HSE06 predicts that an As_Ge center in GeSiSe3 in No. 12 has a transition level (+1/-1) above Ev of 0.77 eV and a transition level (+1/-1) below Ec of 0.78 eV.

r2SCAN+rVV10 with HSE06 band edges predicts that a Sn_Sb center in wurtzite indium(III) antimonide in No. 186 has an acceptor level (0/-1) above Ev of 0.03 eV and an acceptor level (0/-1) below Ec of 0.34 eV.

DD-RSH-CAM gives a Pt_Si center in beta-silicon nitride in No. 176 a double acceptor level (-1/-2) above Ev of 3.86 eV, a double acceptor level (-1/-2) below Ec of 3.05 eV, a triple acceptor level (-2/-3) above Ev of 4.33 eV, a triple acceptor level (-2/-3) below Ec of 2.59 eV, a transition level (-3/-4) above Ev of 5.24 eV and a transition level (-3/-4) below Ec of 1.68 eV.

DD-RSH-CAM gives a Li_Sr center in SrSc2S4 in No. 62 (remark: further charges may be stable) a transition level (+1/-1) above Ev of 0.25 eV and a transition level (+1/-1) below Ec of 2.51 eV.

HSE06 gives an O_i center in TiGeO4 in No. 14 (remark: further charges may be stable) a transition level (0/-2) above Ev of 2.14 eV and a transition level (0/-2) below Ec of 1.08 eV.

DD-RSH-CAM predicts that a H_i center in SrSi7P10 in No. 1 has a donor level (+1/0) above Ev of 1.34 eV and a donor level (+1/0) below Ec of 0.02 eV.

r2SCAN+rVV10 with HSE06 band edges predicts that a v_Cd center in CdZnSe2 in No. 156 (remark: further charges may be stable) has a double acceptor level (-1/-2) above Ev of 0.94 eV and a double acceptor level (-1/-2) below Ec of 0.82 eV.

HSE06 gives a La_i center in pyrochlore lanthanum hafnium oxide a triple donor level (+3/+2) above Ev of 4.69 eV and a triple donor level (+3/+2) below Ec of 1.29 eV.

r2SCAN with HSE06 band edges gives K on Ba's site in BaCa2(CO3)2F2 in Cmcm (remark: further charges may be stable) an acceptor level (0/-1) above Ev of 1.62 eV and an acceptor level (0/-1) below Ec of 5.16 eV.

HSE06 gives a Se_W center in WMoSe4 in No. 187 (remark: further charges may be stable) an acceptor level (0/-1) above Ev of 0.96 eV and an acceptor level (0/-1) below Ec of 0.46 eV.

HSE06 gives F on O's site next to Si on Hf's site in HfZrO4 in Pc (an ordered alloy) a transition level (+1/-1) above Ev of 5.02 eV and a transition level (+1/-1) below Ec of 0.56 eV.

DD-RSH-CAM predicts that a Te_Al center in Al2TeSe2 in No. 109 has an acceptor level (0/-1) above Ev of 1.37 eV, an acceptor level (0/-1) below Ec of 2.41 eV, a transition level (-1/-3) above Ev of 2.29 eV and a transition level (-1/-3) below Ec of 1.49 eV.

HSE06 gives Ca on Na's site in Na2CuH3 in Cmce (site 8f at 0 0.15 0.57) a transition level (+1/-1) above Ev of 2.92 eV and a transition level (+1/-1) below Ec of 0.73 eV.

r2SCAN predicts that the N_O–Hf_Zr complex in monoclinic zirconium oxide (remark: Hf_Zr–N_O(+5) may not be converged) has a transition level (+5/+4) above Ev of 0.20 eV.

HSE06 gives a v_Se center in Hg2Cd3SeS4 in No. 119 (remark: further charges may be stable) a transition level (+2/0) above Ev of 0.83 eV and a transition level (+2/0) below Ec of 0.21 eV.

r2SCAN+rVV10 with HSE06 band edges predicts that a P_Se center in BaSe2 (barium diselenide) in No. 15 has a donor level (+1/0) above Ev of 0.14 eV, a donor level (+1/0) below Ec of 1.50 eV, an acceptor level (0/-1) above Ev of 1.23 eV and an acceptor level (0/-1) below Ec of 0.41 eV.